1. a free-standing (201) film of 8 cation layers cut from antipolar orthorhombic (Pbca) Hf0.5Zr0.5O2, indexed on a 10.0 × 5.2 × 5.1 Å cell, Hf and Zr in alternate planes, with 3 H2O taken up on each face per 75 Å² cell: LDA on r²SCAN+rVV10 geometries (remark: the same calculation in r2SCAN+rVV10 missed its lab check) surface energy (mean of both faces, relative to the crystal and free H2O at 0 K) 0.46 J/m², energy change from the bare film (per H2O taken up, negative if favorable) -2.040 eV
2. SiH₂I₂ adsorbed on the CH₃-precovered Si-terminated TaSi₂(101̄2) surface (7.9 CH₃/nm²), cell cross-section 1.53 nm^2: r²SCAN+rVV10//rev-vdW-DF2 (remark: the same calculation in rev-vdW-DF2 missed its lab check on clean surfaces; the surface itself rearranges; an adsorbed state may be short-lived; it may split as it lands; the layer has a lower arrangement that the search missed; it binds differently on the clean surface) change in adsorption energy from the clean surface (positive if weaker) 0.64 eV
3. bare (0001)-oriented β-Si₃N₄ surface, N atom (in C11H22HfN3; bonded to 2 C and Hf) of reacted HfCp(NMe2)3 (split into C11H22HfN3 (on N and Si) and H (on N)), adsorbed at an areal density of 0.67/nm²: PBEsol ΔSCF on r²SCAN+rVV10 geometries (remark: not checked against measurements; the surface is metastable, as it has a lower form; other products may be lower) core-level N 1s binding-energy shift (relative to N bonded to 2 C and Hf in gaseous HfCp(NMe2)3, a mean over 3 such atoms) 1.04 eV
4. Co–PF₃ bond cleavage in adsorbed Co(PF₃), giving Co* + PF₃*, on Co/Si-terminated CoSi₂(110): rev-vdW-DF2 Co-P distance in the transition state (breaking bond) 2.35 Å, magnitude of the transition state's imaginary frequency (rigid slab) 112 cm-1, net Bader charge on the adsorbate in the transition state -0.34 e, zero-point correction to the forward barrier -0.03 eV
5. pristine (110) surface of rutile TiO₂, ordered monolayer of the carboxylic acid C7H5F9O2 (R-COOH → RCOO* + H*, R = 1H,1H,2H,2H-perfluorohexyl, H* on a surface anion), Γ = 2.61 molecules nm⁻², 1/cell: rev-vdW-DF2 (remark: this kind of calculation missed its lab check; sensitive to the slab's thickness; such tilts were far too large) tilt of the tails from the surface normal 57 degrees
6. amorphous In-Zn oxide (In:Zn = 5:1), O atom (bonded to 2 In and 1 Zn; 2.81 Å from the defect) at an O vacancy holding one H (charge +1; as H on metal; the missing O was bonded to 2 In and 1 Zn; nearest metals Zn at 1.9 Å, In at 2.2 Å, In at 2.5 Å, Zn at 3.2 Å and In at 3.2 Å): r²SCAN (remark: not checked against measurements; a learned potential made the glass; without the cell's charged background, about 0.2 eV higher per unit of positive charge; with the core hole its sign may differ) initial-state O 1s binding-energy shift (relative to its element's mean in the defect-free film) 0.00 eV, initial-state O 1s binding-energy shift (relative to the same atom without the defect) 0.18 eV
7. wurtzite aluminium nitride in No. 186, point defect Coᵢ, charge state +1, 2 unpaired electrons: HSE on-site force constant of Co (softest direction) 9.9 eV/Å², on-site force constant of Co (intermediate direction) 20.3 eV/Å², on-site force constant of Co (stiffest direction) 20.3 eV/Å²
8. cubic yttrium(III) oxide in No. 206, v_Y-Hᵢ, charge -1, spin 1/2, on the Y site with 6 O at a mean 2.28 Å, about C1 symmetry, nucleus: Y with 6 O at 2.12 to 2.39 Å, 2.39 Å from the atom with the most spin: HSE (remark: this charge is never the stable one) net spin on the atom (in its Voronoi cell) -0.006 electrons, net s spin on the atom (in its PAW sphere) -0.001 electrons, net p spin on the atom (in its PAW sphere) -0.004 electrons, net d spin on the atom (in its PAW sphere) -0.007 electrons
9. bare tetragonal SrTiO3(001), SrO-ended, ordered monolayer of the phosphonic acid C8H19O3P (R-PO(OH)2 → RPO3H* + H*, R = octyl, H* on a surface anion): optB88-vdW on rev-vdW-DF2 geometries (remark: not checked against measurements; a small difference, which magnifies errors) reaction energy per added molecule (on going from 3.30 to 4.95 per nm², negative if favourable) -3.3 eV
10. gaseous SeMe(OSiMe3)⁺, doublet, cation of: methyl(trimethylsiloxo)selenium: ωB97X-D3(BJ) Se-C distance (center to ligand) 1.904 Å, Se-O distance 1.688 Å, C-Se-O angle 98 degrees
11. low-cristobalite SiO₂(101) (single-silanol coverage: 4.9 nm⁻²), band of the Si-O stretch of OH bonded to Si (the lower in wavenumber of 2 such; one mode per cell) at the reacting site after the step Zn-O-H* + Hf(NMe2)4 → Zn-O-Hf(NMe2)3* + HNMe2 (earlier: ZnMe2 binds at O-H and loses Me as CH4, then H2O replaces the grafted group's Me with OH, releasing CH4), supercell cross-section 1.6 nm²: GGA-PBEsol (remark: not checked against measurements; the product may have lower forms; rough, from few k-points) infrared intensity (per cell, summed over both in-plane directions) 120 km/mol
12. MgO in Fm-3m, Ag on Mg's site, charge +2, spin 1/2, about D4h symmetry, nucleus: Ag with 6 O at 2.02 to 2.17 Å, part of the defect and with the most spin: PBEsol on HSE06 geometries (remark: transition-metal guests' couplings missed their lab check; the orbital term is left out, and may be large) axial ¹⁰⁷Ag hyperfine coupling b (A∥ = a + 2b) -21.5 MHz
13. a single Co adatom on bare wurtzite ZnO(10-10): transition-state theory on HSE06//r²SCAN+rVV10 with r²SCAN+rVV10's prefactor (remark: the same calculation in r2SCAN+rVV10 missed its lab check on barriers; functionals disagree on its spin) rate per path of hopping in the easiest direction (25 °C) 15000 s⁻¹, rate per path of hopping in the easiest direction (100 °C) 700000 s⁻¹, rate per path of hopping in the easiest direction (250 °C) 5.8e+07 s⁻¹, rate per path of hopping in the easiest direction (400 °C) 6.7e+08 s⁻¹
14. oxygen vacancy (V_O) in the vicinity of the HfO₂/GaN(0001) interface, depth 3.9 Å in a-HfO₂ from interface 2 with the N face (0001̄) of GaN, site with 4 Hf neighbours: HSE (remark: one site in one model; this method missed its lab check) isotropic Hf-177 hyperfine coupling of the atom with the most spin (charge state +1) 93.2 MHz
15. aq. reaction producing SiH₃(NH₂) + Si(NH₂)(OOH)(OSiH₃)₂ from Si(NH₂)(OSiH₃)₂(NHSiH₃) + H₂O₂, non-ionized species at 1 mol·L⁻¹ in pure water, solvent not modeled explicitly: LC-ωPBE-D3(BJ)/SMD//B3LYP-D4 (remark: checked against only a few measurements) Gibbs energy of reaction at 25 °C -5.6 kJ/mol
16. hafnium dioxide in No. 29, cleavage along the (010) plane, polar orthorhombic structure, axes b < c < a, cut between atomic planes 0.71 Å apart, with O outermost on both sides: r²SCAN (remark: on a k-mesh that may miss the band edges) theoretical band gap (at a rigid opening of 0.15 Å) 4.58 eV, theoretical band gap (at a rigid opening of 0.3 Å) 4.26 eV, theoretical band gap (at a rigid opening of 0.45 Å) 4.03 eV, theoretical band gap (at a rigid opening of 0.6 Å) 3.87 eV, theoretical band gap (at a rigid opening of 0.8 Å) 3.75 eV, theoretical band gap (at a rigid opening of 1.05 Å) 3.67 eV